First-principles data

compound	symmetry	case	functional	remark	result
amorphous Al2O3 with 7.2×10¹⁴ OH/cm²	-	reaction O-H* + MoO2Cl2 → O-MoO2Cl* + HCl at a full inhibitor layer of iodoethane (bound by EtI + H* → C2H5* + HI; 4.5 per nm²), less one molecule per cell,, cell footprint 1.11 nm²	r2SCAN+rVV10	one patch of a glass that a learned potential made; the slab has a lower form	reacting H-Cl distance at the transition state 1.54 Å; reacting Mo-O distance at the transition state 2.25 Å; reacting O-H distance at the transition state 1.23 Å; reacting Mo-Cl distance at the transition state 3.03 Å
the reaction CH2CH* → CH2C* + H* on Ni-terminated δ-Ni2Si(100) (axes b < a < c)	-	-	RPBE//rev-vdW-DF2	not checked against measurements	reaction energy (each species adsorbed separately) 0.41 eV
gas-phase dissociative ionization e⁻ + guan → (CH3)2NC(N)NCH(CH3)2 + iPr⁺ + 2 e⁻	-	parent molecule: the neutral radical of the N,N'-diisopropyl-2-dimethylamidoguanidinato ligand	B2GP-PLYP-D3(BJ)//ωB97X-D3(BJ)	not checked against measurements	thermochemical threshold energy at 0 K 10.36 eV
TS1 for Ga–Sb cleavage by HF in the GaSb cluster model GaCl2(H2O)-SbH2 in aqueous solution	-	3 further explicit waters, etchant at 1 mol/L, a path on which the metal first binds the new group; at this point: Ga-F forms and H transfer	B3LYP-D4/C-PCM	-	Ga-Sb distance (bond to the leaving group) 2.646 Å; magnitude of the imaginary frequency 143 cm-1; Ga-F distance (forming bond) 2.187 Å; angle between the forming bond and the bond to the leaving group 90 degrees
surface reaction cyclo[CH(SiCl2)CHCHCHCH](ads) → Cp(ads) + SiCl2(ads) on Si-terminated IrSi(011) in the b < a < c setting	-	-	r2SCAN+rVV10//rev-vdW-DF2	the same calculation in rev-vdW-DF2 missed its lab check	activation barrier from the adsorbed reactant 1.26 eV
N(CH3)2 adsorbed on C54-TiSi2(111) with Si termination	-	-	rev-vdW-DF2	-	net Bader charge on the adsorbate -0.75 e; work function change on adsorption (one adsorbate per 1.36 nm²) -0.45 eV; highest harmonic wavenumber of the adsorbate 3020 cm-1
gaseous GeCl2(NMe3)⁻	-	doublet, in loosely held pieces, anion of: dichloro(trimethylamine)germanium	ωB97X-D3(BJ)	-	shortest Ge-Cl distance 2.310 Å; Ge-N distance 4.919 Å
β-Si3N4	P63/m	As on N's site, on the N site with 3 Si neighbours at a mean 1.74 Å, net spin 0 μB at charge 0 and 1 μB at charge -1	r2SCAN	one charge is never the lowest (negative U); from an extrapolated curve; such values missed their lab check	relaxation energy (charge -1, from the geometry of charge 0) 1.52 eV; Huang Rhys factor (charge -1, from the geometry of charge 0) 31
4H-SiC (11-20) surface with the remaining sites H-covered	-	reaction BH2* → BH* + H* (decomposition of an adsorbed fragment; the group's H moves to a surface C atom that is bonded to its site) at two bonded surface atoms (Si-BH2 and bare C), cell cross-section 1.07 nm² parallel to the surface	ωB97M-V//r2SCAN+rVV10	r2SCAN+rVV10 missed its lab check on barriers; other bonds change too; the surface rearranged as it relaxed	activation barrier (from the start of the path) 2.07 eV; reverse barrier 1.17 eV
gas-phase reaction TaI4 → TaI3 + I	-	-	a collision-limit estimate on PBE0-D3(BJ) with Lindemann falloff	not checked against measurements	log10 of an upper bound on the rate constant in s⁻¹ (300 °C, in 100 Pa of N2) -11.2
restructured surface of fluorine-containing amorphous SiO2 following uptake of 4.1 HF per nm²	-	simulation cell with a 1.45 nm² cross-section parallel to the surface	r2SCAN+rVV10	a rebuilt layer, which a real surface needn't reach; from a provisional projection; one patch of a glass that a learned potential made	mean ICOHP of the intact back bonds to Si before the modification (surface O bonded to 1 H of the added atoms) -9.04 eV; mean ICOHP of the intact back bonds to Si after the modification (surface O bonded to 1 H of the added atoms) -9.24 eV
Si36N22C28H54 model of a-SiCN:H at 39 at% H	-	reaction Si-CH3 + HF → Si-F + CH4 of one molecule with one Si-CH3 bond, a single typical 1.86 Å bond between the attacked Si (bound to 3 N, 1 C) and the leaving C (bound to 3 H, 1 Si, angles to the bond 109°, 112°, 113°)	transition-state theory on r2SCAN+rVV10	not checked against measurements; the glass is a bond-switching model; may be several orders of magnitude too high; no tunnelling or back reaction	log10 of the rate constant in s⁻¹ (once the molecule is beside the bond, 25 °C) -17.2; log10 of the rate per bond in s⁻¹ (in equilibrium with the gas at 1 bar, 25 °C) -17.2
Ru4 cluster on Ir(111)	-	most stable of the structures adsorbed flat	r2SCAN+rVV10	-	shortest Ru-Ru distance within the cluster 2.37 Å; shortest distance to a surface Ir atom 2.47 Å; net Bader charge on the cluster 0.70 e; net Hirshfeld spin moment on the cluster 0.0 μB; adhesion energy against the free cluster frozen in this shape (positive if bound) 11.87 eV
low-density a-InGaZnO4 model with ρ = 4.75 g·cm⁻³	-	O atom (bonded to 1 In, 1 Ga and 1 Zn; 3.18 Å from the defect) at an O vacancy (charge 0; the missing O was bonded to 2 In and 1 Ga; nearest metals Ga at 1.6 Å, In at 1.8 Å, In at 2.4 Å, Ga at 3.4 Å and In at 3.6 Å)	LAK on r2SCAN geometries	such values missed their lab check; a learned potential made the glass	quadrupole coupling C_Q of ¹⁷O 4.60 MHz
SiICH2CHCH2 adspecies on the Si-terminated (011) surface of PtSi (cell axes b < a < c)	-	-	rev-vdW-DF2	this method missed its lab check	formation energy (against CH4(g), SiH4(g), HI(g) and H2(g)) 0.17 eV
bare Cu(111)	-	ordered monolayer of the thiol C2H6S (R-SH → RS* + ½ H2, R = ethyl), 4.55 molecules per nm², 1 per cell	rev-vdW-DF2	this kind of calculation missed its lab check; without the metal adatoms that real thiolates bind	monolayer thickness (from the uncoated surface's top atom to the molecules', not counting H) 3.8 Å